When Ba₂KSbS₅ (space group I4/mcm, no. 140) is calculated with r2SCAN+rVV10, the density is 3.79 g/cm³, the energy above competing phases is 102 meV/atom and the cohesive energy is 4.04 eV/atom. We ran r2SCAN meta-GGA on SnZnP₂ (space group Cm, no. 8) and found that its density is 4.52 g/cm³, its energy above competing phases is 18 meV/atom and its cohesive energy is 3.13 eV/atom. Measurements on SnZnP2 (chalcopyrite, I-42d) find a density of 4.52 g/cm³ (298 K, X-ray). We ran r2SCAN meta-GGA on AlSb (space group P4₂/mnm, no. 136) and found that its density is 3.99 g/cm³, its energy above competing phases is 77 meV/atom and its cohesive energy is 3.26 eV/atom. In the lab, AlSb (F-43m) shows a density of 4.26 g/cm³ (300 K). In the lab, AlSb (ZnS type, F-43m) shows a cohesive energy of 160 kcal/mol (atomization enthalpy at 298 K, thermochemical cycle). We ran DFT (PBEsol) on Ta₃ScC₃ (space group I4₁32, no. 214) and found that its density is 11.81 g/cm³, its energy above competing phases is 37 meV/atom and its states at Fermi level is 0.27 per eV per atom.